| Compound | Symmetry | Case | Functional | Remark | Result |
|---|---|---|---|---|---|
| indium gallium zinc oxide | R3m | As substitutional on Zn (As_Zn), orientationally averaged, ordered configuration, +3 charge state, without scattering by free carriers | r2SCAN + T-matrix and Boltzmann transport | this method missed its lab check on dopants that give free carriers; the defect's scattering is probably a little low; the real, disordered material conducts heat much less well | threshold defect concentration (lowering the lattice thermal conductivity at 300 K by 50%) 3.7e+20 cm⁻³ |
| Si0.5Ge0.5(100)(2×1) with two H per dimer (one on each atom) | - | etch step (*Ge)2GeH2 → the surface without it + GeH2(g) (GeH2 leaving; once the site has reacted with 1 H2), 1.22 nm² slab model | r2SCAN+rVV10 | this method missed its lab check on desorption; one random arrangement of the alloy | reaction energy (to the separated products) 4.02 eV |
| a-InGaZnO (In:Ga:Zn = 1:1:2) | - | O atom (bonded to 1 Ga and 3 Zn at 1.90 to 2.07 Å), undefected host, quenched structure no. 8 | LAK on r2SCAN geometries | such values missed their lab check; a learned potential made the glass; the sign means little, as η is near 1 | quadrupole coupling C_Q of ¹⁷O 3.34 MHz |
| a-InGaO (In:Ga = 1:2) | - | O atom (bonded to 3 In and 1 Ga; 3.88 Å from the defect) at interstitial H (charge -1; as a hydroxyl; nearest metals Ga at 2.4 Å, Ga at 2.6 Å, In at 2.7 Å, Ga at 2.9 Å and In at 2.9 Å) | r2SCAN | not checked against measurements; a learned potential made the glass; metals trap two of the electrons, and in HSE06 such forms are almost never as stable as charge +1; includes a lasting rearrangement of the glass; without the cell's charged background, about 0.2 eV higher per unit of positive charge; with the core hole its sign may differ | initial-state O 1s binding-energy shift (relative to its element's mean in the defect-free film) 0.29 eV; initial-state O 1s binding-energy shift (relative to the same atom without the defect) -0.02 eV |
| a bilayer of ZrSSe (S-Zr-Se from the bottom) on PtSe2 in AbC BcA stacking | - | sites lettered from the bottom, anions in capitals, strained to a common lattice | HSE06-D3(BJ) on r2SCAN+rVV10 geometries | not checked against measurements; sensitive to the layer spacing, which this method didn't relax | energy relative to AbC AbC stacking 32.92 meV per unit cell |
| Co substituting for Cu at the coincidence interface of Al-terminated θ-CuAl2(001) with Ti(0001) | - | areal solute density 1/1.08 nm⁻², commensurate 3:15 surface cells, θ = 15°, ε(Ti) = 0.1%, -3.6% | PBEsol | the same calculation in r2SCAN missed its lab check; an idealized interface, with no sites tried inside the Ti; the partner has distorted; the interface was relaxed in a higher electronic state; the conductor would break within itself first; the fracture surfaces are metastable | Rice-Wang change in the work of separation per solute atom (negative if embrittling) (solute on the CuAl2 fracture surface) -0.17 eV |
| α-quartz SiO2 | P3221 | Zr on Si's site next to interstitial O, net spin 1 μB at charge -1 and 0 μB at charge -2, in a metastable form at charge -2 | HSE06 | such values missed their lab check | relaxation energy (charge -1, from the geometry of charge -2) 2.12 eV; relaxation energy (charge -2, from the geometry of charge -1) 2.39 eV |
| clean Ir(111) | - | band of the bend of IrH bonded to 9 Ir and Si (the higher in wavenumber of 2 such; one mode per cell) at the reacting site after the step SiH3* → SiH2* + H* (earlier: SiH4 dissociates at its bond to H), A_cell = 1.0 nm² | PBEsol | not checked against measurements; one H had left the Si atom beforehand, which the equation doesn't show; the product may have lower forms | infrared intensity (per cell, field normal to the surface) 0.3 km/mol |
| *MoO2I2 → *MoOI2 + *O on CO*-precovered Mo(321), 7.2 CO* nm⁻² | - | lateral cell area: 1.11 nm² | rev-vdW-DF2 | this method missed its lab check on clean surfaces' barriers; the layer rearranges into a higher form than its reference, and a lower one may exist; it may split as it lands; the saddle has no imaginary mode on a rigid slab; the surface itself rearranges | activation barrier from the adsorbed reactant 0.27 eV |
| a-InGaZnO (In:Ga:Zn = 3:1:1) | - | O atom (bonded to 1 In, 1 Ga and 1 Zn at 1.86 to 2.19 Å), undefected host, quenched structure no. 8 | LAK on r2SCAN geometries | such values missed their lab check; a learned potential made the glass | quadrupole coupling C_Q of ¹⁷O 4.72 MHz |
| monoclinic hafnium oxide | - | O-Nb pair (O_i–Nb_Hf), charge -2, spin 1/2, about C1 symmetry, nucleus: Hf with 7 O at 2.04 to 2.24 Å, 4.14 Å from the atom with the most spin | DD-PBE0 on HSE06 geometries | hardly checked against measurements for such a metal; the isotropic part lacks core polarization | isotropic ¹⁷⁷Hf hyperfine coupling a 4.06 MHz; axial ¹⁷⁷Hf hyperfine coupling b (A∥ = a + 2b) 0.37 MHz |
| a-InGaZnO (In:Ga:Zn = 2:1:2) | - | O atom (bonded to 2 In and 1 Zn; 3.30 Å from the defect) at an O vacancy holding two H (charge 0; as two H on metals; the missing O was bonded to 1 In, 1 Ga and 1 Zn; nearest metals Ga at 1.7 Å, Zn at 2.1 Å, In at 2.2 Å, Zn at 3.4 Å and Ga at 3.5 Å) | r2SCAN | such values missed their lab check; a learned potential made the glass | quadrupole coupling C_Q of ¹⁷O 2.98 MHz; field-gradient asymmetry η 0.83 |
| aqueous conversion of [Ru(C2H3O2)(OH)(H2O)4] (octahedral, singlet, ligand bound by 1 carboxyl O) to [Ru(C2H3O2)(OH)(H2O)3] (octahedral, singlet, ligand bound by 2 carboxyl O) | - | balanced by liquid water; ligand, in any protonation state: acetate | ωB97M-V/SMD//B3LYP-D4 with no outer waters | not checked against measurements | standard Gibbs energy change at 25 °C 8.6 kJ/mol |
| β-Si3N4(0001) with 6.0 NH2 and 6.0 NH per nm² | - | etch step (*N)2(*NH)Si(NH2) + HF(g) + HF(g) → (*N)(*NH)SiF(NH2) + *NH + HF(g) (HF breaking the Si-N back bond (to *N), with a second HF as the proton's relay), 1.50 nm² cell | r2SCAN+rVV10 | not checked against measurements | reaction energy (from the separated reactants to the separated products) 0.55 eV; reaction energy (from the separated reactants to the separated products, at the best site found) -0.41 eV; reaction energy (from the separated reactants to the adsorbed products, before desorption) 0.20 eV |
| 4H-SiC | P63mc | As on Si's site next to Mg on Si's site, 4H polytype, charge +1, spin 1, on the hexagonal site of Si and the quasi-cubic site of Si, about Cs symmetry, nucleus: Si with 4 C at 1.86 to 1.90 Å, 1.86 Å from the atom with the most spin | r2SCAN on HSE06 geometries | - | net spin on the atom (in its Voronoi cell) 0.001 electrons |
| polar orthorhombic (Pca21) Hf0.5Zr0.5O2 with Be on 3.12% of the cation sites and compensating vacancies on 1.56% of the O sites | - | epitaxially strained to the (001) plane of the polar phase at +2% biaxial strain, in its own lowest-energy orientation, single Zr16Hf15BeO63 SQS | PBEsol | not checked against measurements | shortest edge of the pseudocubic cell 4.977 Å; middle edge of the pseudocubic cell 5.133 Å; longest edge of the pseudocubic cell 5.342 Å |
| reaction Ru(dmpd)2* → Ru(CH3C(CH2)CHC(CH2)CH2)(dmpd)* + H* on Ru(10-15) precovered with 11.8 H per nm² | - | 1.69 nm² cell, dmpd: 2,4-dimethylpentadienyl | r2SCAN+rVV10//rev-vdW-DF2 | the same calculation in rev-vdW-DF2 missed its lab check on clean surfaces' barriers | energy of the transition state relative to the gas-phase reactant -2.16 eV |
| beta-Ga2O3 (C2/m) containing 1.6×10²¹ lead atoms per cubic centimeter in place of 4.17% of its gallium atoms | - | uncharged dopants in a regular array, each next to 6 oxygen atoms, r2SCAN lattice as before doping, mirror-only site symmetry, SOC ignored | HSE06 on r2SCAN geometries | not checked against measurements; another form is close in energy, and other methods may prefer it | calculated mean energy of the minority-spin Pb s level in the gap (above the valence band edge) 4.04 eV; calculated bottom of the minority-spin Pb s level in the gap (above the valence band edge) 3.93 eV; calculated top of the minority-spin Pb s level in the gap (above the valence band edge) 4.17 eV; filling of the minority-spin Pb s level in the gap 0.0 %; share on Pb of the minority-spin Pb s level in the gap 39 % |
| reaction NiCp(NO)* → Ni(NO)* + (Cp)* on Ni/Si-terminated NiSi(111) precovered with 5.2 Cl per nm² | - | lateral cell area: 1.16 nm² | harmonic transition-state theory on optB88-vdW//rev-vdW-DF2 | the same calculation in rev-vdW-DF2 missed its lab check on clean surfaces' barriers; the layer rearranges into a higher form than its reference, and a lower one may exist; the saddle has no imaginary mode on a rigid slab; the surface itself rearranges; the search may have missed a lower arrangement of the layer; a lower path may have been missed; DFT didn't follow the whole path; may be too fast, as any rise to the separated fragments isn't counted | log10 of the forward rate constant in s⁻¹ (200 °C) -8.4; log10 of the forward rate constant in s⁻¹ (300 °C) -4.7; log10 of the forward rate constant in s⁻¹ (400 °C) -2.2 |
| the gas-phase protolysis SiHCl2OH + H2O → SiHCl(OH)2 + HCl | - | - | CCSD(T)//ωB97X-D3(BJ) | - | reaction enthalpy at 298 K -17.4 kJ/mol |
| W2C | P-31m | Zn on W's site | r2SCAN | - | Bader charge of Zn 0.60 e; magnetic moment of Zn 0 μB; relaxation volume -0.1 Å³; shortest Zn-C distance 2.16 Å; shortest Zn-W distance 2.71 Å |
| a-InGaZnO (In:Ga:Zn = 10:1:1) | - | In atom (bonded to 5 O at 2.05 to 2.27 Å), undefected host, quenched structure no. 5 | LAK on r2SCAN geometries | such values missed their lab check, which had only other elements; a learned potential made the glass | quadrupole coupling C_Q of ¹¹⁵In -168 MHz |
| initially clean TiN(100) surface with F added to a coverage of 8.4 × 10¹⁴ cm⁻² | - | recoil ejection of TiF from the surface, 10.97 eV center-of-mass recoil of TiF along the outward normal, with its Ti atom 1.77 Å below the highest atom and 5 Ti-N bonds to the substrate, cell area 0.71 nm², T = 0 K, one trajectory | r2SCAN molecular dynamics | - | greatest force pulling the TiF back 3.95 eV/Å; rise of the TiF at the greatest force 1.39 Å; angle of its flight from the normal (as the TiF comes clear) 32 degrees; kinetic energy of its lateral motion (as the TiF comes clear) 0.46 eV; kinetic energy of its rotation and vibration (as the TiF comes clear) 0.03 eV; kinetic energy of the slab (as the TiF comes clear) 1.27 eV |
| otherwise H-terminated Ge(001)-(2×1) | - | reaction SbH3(g) → SbH2* + H* (dissociative adsorption; SbH2 goes to the Sn atom and H to the Ge atom) at the two atoms of one dimer (bare Ge and bare Sn), lateral cell area of 2.56 nm² | rev-vdW-DF2//r2SCAN+rVV10 | r2SCAN+rVV10 missed its lab check on barriers; one fragment hasn't reached its own site; other bonds change too | reverse barrier 1.06 eV |